DFT results

Compound & Symmetry & System & observed & Theory & Remark & Calculated energy gap [eV] \\
\hline
InAl2N3 & #186 & - & - & DFT-HSE06 & - & 2.47 \\
Mg3P2 & #164 & -1% biaxial strain in the (0001) plane & unstrained Mg3P2 (Ia-3): band gap 1.6 eV (approximate value) & DFT-PBEsol & - & 1.14 \\
AgBiTa4O12 & #2 & on the lattice of AgBiV4O12 & - & PBE+U & - & 2.28 \\
PtSe2 & - & sheet, +1.5% biaxial strain in its plane & - & DFT-r2SCAN & - & 1.54 \\
CsSr2AsCl2 & P-6m2 & +1.5% shear strain between [0001] and [1-100] & - & GW (G₀W₀@PBE) & - & 1.07 \\
PbGeP2 & #156 & - & - & r2SCAN+D3(BJ) & - & 0.39 \\
ZrN & #194 & - & ZrN (NaCl type, Fm-3m): band gap 0 eV (a metal, no gap) & DFT (LDA) & - & 0.00 \\
HfTaSi2 & Pmm2 & on the lattice of TiTaSi2 & - & DFT-r2SCAN & - & 0.00 \\
SrCa3Hg2Sn2 & #115 & +3% uniaxial strain along [001] & - & DFT-HSE06 & doubtful: the step to a band edge, which was taken from another method's bands, may not hold here & 0.26 \\
Ti3NiSi4 & #6 & +2% biaxial strain in the (001) plane, other dimensions held & - & DFT-PBEsol & - & 0.00 \\
Sn2S2SeTe & #156 & -1.5% uniaxial strain along [0001], other dimensions held & - & r2SCAN+D3(BJ) & - & 0.00 \\
Cd4Se3Te & #8 & +1.12% shear strain between [010] and [100] & - & DFT-r2SCAN & - & 0.81 \\
Hg5Sn & #155 & - & - & DFT-PBE & - & 0.00 \\
In5GaP6 & P31m & - & - & DFT-PBEsol & - & 0.72 \\
YInGaN3 & #12 & at 12 GPa & - & HSE06@PBE & - & 1.96 \\
gamma-TeO2 & #19 & - & TeO2 (amorphous): optical gap 3.79 eV (bulk glass) & HSE06@PBE & - & 4.06 \\
HfSSe & P3m1 & - & - & GW (G₀W₀@LDA) & - & 1.11 \\
SrHfO3 & #74 & -0.5% uniaxial strain along [100] & unstrained SrHfO3 (cubic perovskite, Pm-3m): band gap 6.1 eV & HSE06@PBE & - & 5.85 \\
CuPH4 & #65 & - & - & DFT (LDA) & - & 0.00 \\
YLiS2O8 & #38 & at 5 GPa & - & PBE0@PBE & - & 8.11 \\
Fe2Co4InAl & R-3m & +1.2% biaxial strain in the (0001) plane & - & DFT-PBEsol & - & 0.00 \\
Na3ScF6 & P21/c & - & - & PW91 & - & 7.09 \\
Cs2PtC2 & #164 & -2.25% biaxial strain in the (10-10) plane, other dimensions held & - & DFT-r2SCAN & - & 1.08 \\
YLuTa2O8 & #3 & +3% biaxial strain in the (001) plane & - & DFT-PBE & - & 4.16 \\